| crystal | space group | system | measured | theory | remark | result |
|---|---|---|---|---|---|---|
| Pt1 S5 Se1 Sn2 | Cm | 2D form, 2-layer | - | PBEsol | doubtful | ionization potential (IP) 6.01 eV |
| As2 Hf5 P2 Zr1 | Amm2 | - | - | r2SCAN | - | V/N 19.6 Å³/atom |
| Fr1 Lu1 Se2(11-20) surface | R-3m | film 4.1 angstroms in thickness | - | HSE12s | - | ionization potential (IP) 5.41 eV |
| Au1 Bi2 Ca1(101) surface | P4/nmm | film 12.6 angstroms in thickness | - | PBEsol | - | work function φ 4.07 eV |
| ordered Hg<sub>0.5</sub>Zn<sub>0.5</sub>Te | I-42d | bismuth at the tellurium position, 1 of 16 replaced | - | vdW-DF-cx | - | calculated maximum gap around the Fermi energy 0.220 eV; calculated occupied-unoccupied gap 0.000 eV |
| TiTa2W8 | - | (001) film, about 14 Å thick (on the ordered crystal's own axes) | - | HSEsol | - | average DOS within approximately ±0.2 eV of the Fermi level 0.538 states/eV per atom |
| Pd1 Pt1 Zr6 | I4/mmm | - | - | EAM (force field) | without LO-TO splitting | top zone-centre optical mode 188 cm⁻¹ |
| Ca2SnO4 | Pbam | Mo substituting for Ca, 1 in 8 | undoped Ca2SnO4 (Pbam): band gap 5.05 eV | HSE06 | doubtful: the moment doesn't fit the electron count, so bands are partly filled on this k-mesh | calculated maximum gap around the Fermi energy 1.801 eV; calculated occupied-unoccupied gap 0.000 eV; total magnetization of the cell 2.778 μ_B; largest atomic spin magnetic moment 2.448 μ_B |
| Ni1 Ru1 Si2 Ta2(11-20) surface | R3m | film 8.1 angstroms in thickness | - | r²SCAN+rVV10 | - | ionization potential (IP) 4.46 eV |
| In5 La3 | Cmcm | - | - | HSE06 | - | average DOS within approximately ±0.4 eV of the Fermi level 0.583 states/eV per atom; Voigt–Reuss–Hill shear modulus 21.33 GPa; Young's modulus (Voigt–Reuss–Hill average) 56.51 GPa; Poisson's ratio (Voigt–Reuss–Hill average) 0.325 |
| Co3 Mo1 Ti4(110) surface | P4/mmm | film 8.5 angstroms in thickness | - | PBEsol | - | surface energy 2.22 J m⁻² |
| Mg2Cd3ZnSe6 | Cm | neutral Mg vacancy (site 1 of 2), 36-atom cell | - | r²SCAN0 | doubtful | total magnetization of the cell 2 μ_B |
| Al7 Ti1 | Fm-3m | neutral aluminum vacancy (next to 10 Al and 2 Ti), titanium-rich, 32 atoms/cell | - | LDA | doubtful: it includes the strain energy of another functional's geometry | E<sub>f</sub> 0.81 eV |
| Mg1 Pb2 Sn1 Te4 | P2/m | neutral magnesium vacancy, vs. pure elements, 32 atoms/cell | - | HSE06 | doubtful: it includes the strain energy of another functional's geometry | E<sub>f</sub> 2.40 eV |
| ordered Cd<sub>0.75</sub>Zn<sub>0.25</sub>S | Cm | - | - | PBE0 | - | calculated VBM–CBM gap 2.97 eV |
| Mg3 Mn1 O4 | I4/mmm | - | - | HSE12 | not the ground state | net magnetization 0.62 μ_B/atom |
| Pb2HgSnTe4 | P2/m | - | - | LDA | - | average DOS within approximately ±0.4 eV of the Fermi level 0.346 states/eV per atom |
| Ta4CuGa | P4/mcc | Nb substituting for Ta, 1 in 16 | - | HSE06 | - | substitutional energy 0.05 eV |
| S4 Se1 Sn2 Te1 Ti1 | Cm | - | - | rMS-RPBEl | - | average DOS within approximately ±0.4 eV of the Fermi level 0.176 states/eV per atom |
| Ag1 Ba1 F6(11-20) surface | R-3m | film 7.5 angstroms in thickness | - | PBEsol | - | average DOS within approximately ±0.2 eV of the Fermi level 0.347 states/eV per atom |
| H2 Np1(111) surface | Fm-3m | film 11.8 angstroms in thickness | - | PBEsol | not the ground state | separation of the film's two opposite outermost atomic planes 10.64 angstrom; minimum nearest-neighbour distance 2.179 angstrom |
| ordered AgTe<sub>0.5</sub>S<sub>0.5</sub>(100) surface | Cmc2<sub>1</sub> | film 4.4 angstroms in thickness | - | PBEsol | - | EA 3.83 eV |
| Co1 Pd5(100) surface | Cmmm | film 7.6 angstroms in thickness | - | r2SCAN | - | average DOS within approximately ±0.2 eV of the Fermi level 1.033 states/eV per atom; largest atomic spin magnetic moment 2.394 μ_B |
| Ga1 Pt1 Si1(100) surface | P4/nmm | film 10.3 angstroms in thickness | - | PBEsol | - | work function φ 4.71 eV |
| ordered Zr<sub>0.25</sub>Ti<sub>0.75</sub>Se<sub>2</sub> | P-3m1 | - | - | GFN1-xTB (tight binding) | doubtful: it relaxed to a cell whose proportions differ from the given one's by over 8% | V/N 20.4 Å³/atom |
| Ag3 Ca3 P1 Sb2 | P-62m | - | - | PET-OMat-S (machine-learned potential) | - | V/N 23.8 Å³/atom |
| Fe8 Ir1 | C2/m | - | - | EV93 | - | average DOS within approximately ±0.4 eV of the Fermi level 0.797 states/eV per atom; spin polarization near E<sub>F</sub> 13.72 %; largest atomic spin magnetic moment 2.488 μ_B |
| CaFe2Ni3 | P6/mmm | Hf substituting for Ca, 1 in 6 | - | BEEF-vdW | doubtful | total magnetization of the cell 41.09 μ_B |
| Fe3Pt4Ni2 | C2/m | (100) surface, 7.8 Å film | - | HSE06 | doubtful | spin polarization near E<sub>F</sub> -7.03 % |
| Ge2 Ru3 Sc3 Si1 | P-62m | - | - | HSE06 | - | calculated VBM–CBM gap 0.00 eV |
| Ag1 Cu1 La1 Zn3 | P-6m2 | neutral zinc vacancy, 36-site supercell | - | r²SCAN+SOC | - | average DOS within approximately ±0.4 eV of the Fermi level 0.488 states/eV per atom |
| ordered Zn<sub>0.5</sub>Hg<sub>0.5</sub>As<sub>2</sub> | F222 | - | - | r2SCAN | - | average DOS within approximately ±0.4 eV of the Fermi level 0.099 states/eV per atom |